Computed values

wurtzite AlN (space group P63mc), Sc on Al's site next to Zr on Al's site, charge -1, spin 1, about Cs symmetry, nucleus: Al with 4 N at 1.80 to 1.91 Å, 3.2 Å from the atom with the most spin, mean of 2 alike
functional: r2SCAN on HSE06 geometries
remark: the isotropic part lacks core polarization
isotropic ²⁷Al hyperfine coupling a: 12.5 MHz
axial ²⁷Al hyperfine coupling b (A∥ = a + 2b): 0.76 MHz